{"compound": "MoS4Ta", "space_group": "P-6m2", "system": "vanadium dopant on a Ta site, site fraction 1/4", "method": "PBE+D3(BJ)", "density of states within about 0.4 eV of the Fermi level [states/eV per atom]": 0.318, "spin polarisation near the Fermi level [%]": -5.90, "net spin moment of the cell [μB]": 1.41, "largest spin moment on one atom [μB]": 0.801}
{"compound": "MgZn5O6", "space_group": "P3m1", "system": "neutral Li interstitial, 36-atom cell, from the pure elements", "method": "DFT-r2SCAN", "remark": "doubtful: it includes the strain energy of another functional's geometry", "formation energy [eV]": -0.04}
{"compound": "MgSSeSn (11-20) surface", "space_group": "R3m", "system": "3.9 Å slab", "method": "HSEsol", "calculated band gap [eV]": 2.99}
{"compound": "MoSi6W2 (001) surface", "space_group": "Immm", "system": "19.4 Å slab", "method": "DFT (LDA)", "work function [eV]": 4.93}
{"compound": "rutile-type IrO2 (100) surface", "system": "11.4 Å slab", "method": "RPBE", "density of states within about 0.2 eV of the Fermi level [states/eV per atom]": 0.845}
{"compound": "HfSeTe", "space_group": "P3m1", "method": "rev-vdW-DF2", "volume [Å³ per atom]": 28.1}
{"compound": "Pd2PtAu2Ag", "space_group": "Amm2", "method": "WC", "remark": "doubtful: it includes the strain energy of another functional's geometry", "energy of mixing from Pt3Au2Ag and Pd3Au2Ag in the Amm2 structure [meV/atom]": -0.436}
{"compound": "Cd2HgS2Se (11-20) surface", "space_group": "P3m1", "system": "8.4 Å slab", "method": "Stillinger-Weber (force field)", "surface energy [J/m²]": 0.78}
{"compound": "FeMnNi2", "space_group": "P4/mmm", "method": "DFT-PBE", "bulk modulus [GPa]": 155}
{"compound": "CdTe2Zn", "space_group": "Cm", "method": "Stillinger-Weber (force field)", "bulk modulus [GPa]": 48}
{"compound": "HfS2Se2Zr", "space_group": "P3m1", "system": "As dopant on a S site (next to 3 Hf), site fraction 1/8", "method": "DFT (LDA)", "remark": "doubtful", "net spin moment of the cell [μB]": 0.287, "largest spin moment on one atom [μB]": 0.079}
{"compound": "wurtzite AlN", "space_group": "P63mc", "system": "O substituting for N, under +0.75% of biaxial strain in the (0001) plane, 1 in 18", "method": "PBE+D3", "remark": "doubtful: it includes the strain energy of another functional's geometry", "substitution energy [eV]": 0.21}
{"compound": "GeO2", "space_group": "P6_422", "method": "HSE06@PBE", "calculated band gap [eV]": 4.86, "measured": "GeO2 (amorphous): optical gap = 5.6 eV (absorption edge, fused glass)"}
{"compound": "SeTe5", "space_group": "C2", "method": "r2SCAN+rVV10", "remark": "doubtful: it includes the strain energy of another functional's geometry", "formation energy [eV per atom]": 0.00}
{"compound": "calcite-type BFeO3", "space_group": "R-3c", "system": "neutral H interstitial, 40-atom supercell", "method": "DFT-PBE", "remark": "doubtful", "net spin moment of the cell [μB]": 0.114, "largest spin moment on one atom [μB]": 3.864}
{"compound": "Nb4P4S3Se", "space_group": "C2", "method": "DFT-PBEsol", "energy of mixing from NbPSe and NbPS in the Immm structure [meV/atom]": 7.732}
{"compound": "LaPd2Zn (10-10) surface", "space_group": "P6_3/mmc", "system": "11.4 Å slab", "method": "DFT-PBE", "density of states within about 0.2 eV of the Fermi level [states/eV per atom]": 0.493}
{"compound": "NbO8TaV2", "space_group": "C222", "method": "DFT-r2SCAN", "remark": "doubtful: it includes the strain energy of another functional's geometry", "formation energy [eV per atom]": -2.79}
{"compound": "ClCrP", "space_group": "P3m1", "system": "2D sheet, layer count 4", "method": "rev-vdW-DF2", "remark": "doubtful", "work function [eV]": 6.35}
{"compound": "Bi2S3", "system": "P dopant on a S site (3-fold site) in a sheet, dopant: P, 8.33%", "method": "DFT-PBEsol", "calculated widest gap near the Fermi level [eV]": 0.772, "calculated gap between filled and empty levels [eV]": 0.000}
{"compound": "L12 Fe3Ni", "space_group": "Pm-3m", "system": "(111) surface, 6.0 Å film", "method": "DFT-PBEsol", "mean distance to the nearest neighbour [Å]": 2.466, "distance between the film's outermost nuclei [Å]": 4.201, "shortest distance between two atoms [Å]": 2.457}
{"compound": "GeS4Sc2 (100) surface", "space_group": "I-4m2", "system": "7.8 Å slab", "method": "DFT-PBE", "ionization energy [eV]": 4.64}
{"compound": "FeCoMnNi", "space_group": "P4mm", "system": "(110) surface, 6.1 Å film", "method": "DFT-PBE", "surface energy [J/m²]": 2.02}
{"compound": "GeSb6Sn2Te12", "system": "2D sheet", "method": "DFT-PBEsol", "remark": "doubtful: it includes the strain energy of another functional's geometry", "energy of mixing from GeSb2Te4 and SnSb2Te4 as such sheets [meV/atom]": 3.095}
{"compound": "ScAlB2N4", "space_group": "P3m1", "method": "DFT-PBEsol", "remark": "doubtful: the cell and its end members may not have kept one structure", "energy of mixing from AlBN2 and ScBN2 in the P3m1 structure [meV/atom]": 21.74}
{"compound": "GaInSe2", "space_group": "R3m", "system": "2D sheet, 1 monolayer", "method": "SevenNet-0+D3(BJ) (machine-learned potential)", "cleavage energy [J/m²]": 0.30}
{"compound": "CSiW2", "space_group": "P-6m2", "method": "DFT-PBEsol", "density of states within about 0.4 eV of the Fermi level [states/eV per atom]": 0.385}
{"compound": "L12 FeNi3 (111) surface", "system": "6.0 Å slab", "method": "DFT-PBE", "work function [eV]": 5.04}
{"compound": "Mg2SiGeO6", "space_group": "Cm", "system": "neutral O vacancy (site 6 of 6), 30-atom cell, from the pure elements", "method": "DFT-PBE", "remark": "doubtful: it includes the strain energy of another functional's geometry", "formation energy [eV]": 5.47}
{"compound": "Co2Ni2Pd (110) surface", "space_group": "I4mm", "system": "5.3 Å slab", "method": "vdW-DF-cx", "density of states within about 0.2 eV of the Fermi level [states/eV per atom]": 1.406, "spin polarisation near the Fermi level [%]": -74.79, "largest spin moment on one atom [μB]": 1.895}
{"compound": "Mo3SnTe8", "space_group": "Pm", "method": "PBE+D3(BJ)", "density of states within about 0.4 eV of the Fermi level [states/eV per atom]": 0.493}
{"compound": "TaVO5", "space_group": "P21/m", "system": "(010) surface, 7.5 Å film", "method": "PBE+U", "calculated band gap [eV]": 1.81}